Computed values

compound & space group & system & functional & remark & Hf-177 isotropic HFCC [MHz] & dipolar ¹⁷⁷Hf hyperfine coupling constant T (A∥ = a$_{iso}$ + 2T) [MHz] \\
\hline
monoclinic hafnium oxide & #14 & C$_\text{O}$–Y$_\text{Hf}$ complex, charge +2, spin 1/2, on the O site with 3 Hf at a mean 2.08 Å, about C1 symmetry, nucleus: Hf with 7 O at 2.09 to 2.20 Å, 2.92 Å from the atom with the most spin & PBEsol on HSE06 geometries & the isotropic part lacks core polarization & 22.3 & 2.49 \\
HZO & #7 & W$_\text{Hf}$–O$_\text{i}$ complex, polar orthorhombic phase, Hf and Zr in alternate (001) planes, charge -2, spin 1, about C1 symmetry, nucleus: Hf with 7 O at 2.04 to 2.25 Å, 3.59 Å from the atom with the most spin & PBEsol on HSE06 geometries & hardly checked against measurements for such a metal; the isotropic part lacks core polarization & 7.39 & 0.45 \\
HfSiO4 & I41/amd & Ti on Hf's site next to Y on Hf's site, charge 0, spin 1/2, about C1 symmetry, nucleus: Hf with 8 O at 2.08 to 2.69 Å, 4.74 Å from the atom with the most spin & DD-PBE0 on HSE06 geometries & the isotropic part lacks core polarization & -6.81 & 0.67 \\